YTi2Ir2, thin film exposing the (100) face, slab thickness of about 8 Å, indexed in the ordered cell, Ir atoms nearest the surface replaced with Rh by r2SCAN → D(E) averaged from about 0.2 eV below to about 0.2 eV above EF 0.874 states/eV per atom, spin polarization around the Fermi energy 29.48 %, max. atomic spin moment ms 0.696 Bohr magnetons
Na2MgIrO4 (P2/m) by PBEsol → D(E) averaged from about 0.4 eV below to about 0.4 eV above EF 0.452 states/eV per atom, spin polarization around the Fermi energy -21.20 %, max. atomic spin moment ms 0.329 Bohr magnetons
Cu4Zn5 (I4/mmm) by AM05 → lowest ω_opt(Γ) (< 0 if imaginary) 109.2 cm-1
Li5NBr2 (Immm), neutral nitrogen on the bromine site, relative to the pure elements, supercell of 40 atoms by r2SCAN+D3(BJ)-ATM → formation energy E_f 6.13 eV
Ti2NbPd (P4/mmm) by PBEsol → ΘD (elastic) 354.2 K
rhombohedral Sb2Te3 (R-3m) by r2SCAN+D3(BJ) → a 4.282 Å, c-axis length 30.90 Å [experiment: a = 4.271, c = 30.476 Å (tetradymite-type)]
AgCuSb (P4/nmm), Pb substituting for Sb, 1 in 8 by r2SCAN+SOC → D(E) averaged from about 0.4 eV below to about 0.4 eV above EF 0.310 states/eV per atom
ordered Hf0.5Ti0.25Zr0.25O2 (I-4), neutral titanium-site vacancy, relative to the pure elements, supercell of 48 atoms by MACE-MPA-0 (machine-learned potential) → formation energy E_f 14.34 eV